Computed values

tetragonal HoMn4P2 in P42/mnm, no. 136 was studied in DFT-PBE, where its energy of formation equals -0.70 eV/atom.